When the (11-20) face of La2Pd2SiAs (P-6m2) (10.7 Å film) is calculated with GGA-PBEsol, the work function is 3.77 eV.

When Bi substituting for Zr in a sheet of HfZrSnSe6 (1 in 4) is calculated with GGA-PBEsol, the work function is 5.92 eV.

We ran PBEsol+D3 on the (110) face of MgAu2Bi (P4/mmm) (4.8 Å film) and found that its work function is 4.02 eV.

When the (10-10) face of Mg2Pd3Sn (P-3m1) (11.7 Å film) is calculated with HSE, the work function is 3.63 eV.

We ran r2SCAN+SOC on the (010) face of Ag2In (Pnma) (8.4 Å film) and found that its work function is 4.20 eV.

We ran BEEF-vdW on the (11-20) face of Au3Cu (R-3m) (8.5 Å film) and found that its work function is 5.10 eV.

When the (001) surface of Ti2Rh (Cmcm) (4.3 Å film) is calculated with r²SCAN, the work function is 4.17 eV.

When the (0001) face of CrRu3 (P63/mmc) (4.2 Å film) is calculated with WC, the work function is 4.81 eV.

We ran DFT-LDA on the (100) face of ScAgTe2O8 (Cmmm) (10.1 Å film) and found that its work function is 7.05 eV.

We ran GGA-PBEsol on the (11-20) face of SrMgZn (P-6m2) (12.0 Å film) and found that its work function is 3.08 eV.

We ran r2SCAN+rVV10 on the (001) face of Pt2Ni (I41/amd) (11.4 Å film) and found that its work function is 5.49 eV.

When the (11-20) face of NiPtBi2 (P-3m1) (4.3 Å film) is calculated with GGA-PBEsol (remark: doubtful), the work function is 3.78 eV.